interstitial H atom in the vicinity of the a-Al₂O₃/a-InGaZnO₄ interface, d = 2.2 Å from interface 2 into a-InGaZnO₄, bonding: 1 O (q = +1), 1 In (q = -1), E_F = VBM of a-InGaZnO₄, reference: molecular H₂ / HISS (remark: one site in one model; not checked against measurements) / E_f (q = +1): -3.84 eV / E_f (q = -1): 4.20 eV
BN (F-43m), F on N's site, charge +2, no free-carrier scattering, 1e20 defects/cm³ / PBEsol (partly with r2SCAN force constants) + T-matrix and Boltzmann transport (remark: the same calculation in r2SCAN missed its lab check on dopants that give free carriers; the defect's scattering is probably a little low) / lattice thermal conductivity at 300 K with a boundary scattering length of 20 nm: 58.7 W/m-K / lattice thermal conductivity at 300 K with a boundary scattering length of 100 nm: 149 W/m-K / lattice thermal conductivity at 300 K with a boundary scattering length of 1000 nm: 281 W/m-K
gaseous AlH(CF3), name: hydrido(trifluoromethyl)aluminium / r2SCAN-D4//ωB97X-D3(BJ) (remark: not checked against measurements) / IP_vert: 8.61 eV / adiabatic ionization energy (rearranged cation): 6.32 eV / electron affinity (vertical): 1.21 eV / adiabatic electron affinity EA_ad: 1.68 eV / anion VDE: 2.02 eV
W in place of one N atom in the top plane of the N-terminated ε-TaN(10-11) surface, W relaxes off the site / r2SCAN+rVV10 on rescaled rev-vdW-DF2 geometries (remark: the same calculation in rev-vdW-DF2 missed its lab check on pure metals; reference state: metastable, as a structure with a displaced host atom lies over 1 eV lower) / seg. energy (ref. like site at depth 4.8 Å, negative favors this site): -5.48 eV